FrGaS2 (C2/c), (001) surface, 5.4 Å film | r2SCAN | surface energy per unit area: 0.39 J/m2
rhombohedral Ti4TaV3C4 (#160), neutral carbon vacancy (next to 3 Ti and 3 V), 24-atom cell, μ_i = μ_i(pure element) | PET-MAD-S 1.6 (machine-learned potential) | formation energy E_f: 2.90 eV
IrSn4 (P4/nbm), (100) surface, 12.7 Å film | HSE06 | electron work function: 4.27 eV
ordered In0.25Ga0.75Se0.75S0.25, neutral selenium vacancy (next to 3 Ga) in a sheet, 48 atoms per supercell | HSE06 | calculated widest band gap in the vicinity of the Fermi level: 1.648 eV | calculated gap between the highest occupied and lowest unoccupied levels: 1.648 eV
tetragonal LaRu2SiAs (#107), neutral arsenic vacancy, 25 atoms per supercell | HSE06 | average DOS within approximately ±0.4 eV of the Fermi level: 0.413 states/eV per atom
Al2SiO5 (Pnnm), Li substituting for Si, 1 in 4 | r²SCAN+D4 | net spin magnetisation per cell: 3 μB | largest atomic spin magnetic moment: 0.615 μB
GdCuGa3 (I4mm), (100) surface, 4.1 Å film | HSE12 (remark: doubtful) | average DOS within approximately ±0.2 eV of the Fermi level: 0.229 states/eV per atom
cubic WRu12 (#204), substitutional gold impurity at the ruthenium site, sublattice concentration 1/24 | HSE06 (remark: doubtful: it includes the strain energy of another functional's geometry) | substitution energy: 0.62 eV
monoclinic BaMgAu2Zn (#5) | PBEsol | formation energy: -0.54 eV atom⁻¹
cubic MgCeNi4 (#216), substitutional copper impurity at the nickel site, sublattice concentration 1/32 | r2SCAN (remark: doubtful) | net spin magnetisation per cell: 0.450 μB | largest atomic spin magnetic moment: 0.102 μB
Ca2Ir4InGe3 (C222), Cu substituting for Ge (5-fold site), 1 in 9 | r²SCAN+SOC | average DOS within approximately ±0.4 eV of the Fermi level: 0.409 states/eV per atom
InAl5P3Sb3 (P3m1), Pb substituting for In, 1 in 4 | mBEEF (remark: doubtful: it includes the strain energy of another functional's geometry) | substitution energy: 0.99 eV